Computed values

Compound & Space group & Functional & Result & expt. \\
\hline
Pd5In2Bi & I4/mmm & r2SCAN & perceptual lightness L* 80; colour parameter a* 1; color parameter b* 8; chroma C* 8 & - \\
monoclinic K2Ce2InS6 & C2/m & r²SCAN+rVV10 & avg. Bader charge (K) 0.82 e; avg. Bader charge (Ce) 1.96 e; avg. Bader charge (In) 1.45 e; avg. Bader charge (S) -1.17 e & - \\
orthorhombic cadmium(II) telluride & Pmmn & r²SCAN+rVV10 & electron effective mass along b 0.13 m₀; effective electron mass in the a direction 0.15 m₀; electron effective mass along [001] 0.15 m₀ & CdTe (F-43m): electron mass = 0.11 m_e (density-of-states); CdTe (phase not stated): electron mass = 0.096 m_e (at Γ) \\
monoclinic Sr2InGa & P21/m & r2SCAN & avg. Bader charge (Sr) 1.31 e; avg. Bader charge (In) -1.28 e; avg. Bader charge (Ga) -1.33 e & - \\
tetragonal LaPd2SnSb & P4/nmm & r2SCAN & Sb-site V_zz -18.9 ×10²¹ V/m²; Sb-site field-gradient asymmetry parameter 0.00; magnitude of e²qQ/h at the Sb site 248 MHz; highest NQR transition frequency for Sb 74.3 MHz & - \\
CuAu3F9 & C2221 & HSE06 & calculated energy gap 1.92 eV & - \\
monoclinic C14H24Si2 & C2/m & r²SCAN+rVV10 & n-type DOS effective mass 6.5 m₀; N_C (300 K) 4.1e+20 per cm³; energy of the next conduction band above the lowest one 0.14 eV; hole eff. mass 3.5 m₀; valence-band density-of-states effective mass 6.8 m₀; effective density of states at the valence band edge at room temperature 4.5e+20 per cm³ & - \\
rhombohedral Sc2Co3Pt & R-3m & r2SCAN & DOS(E_F) 0.45 per eV per atom & - \\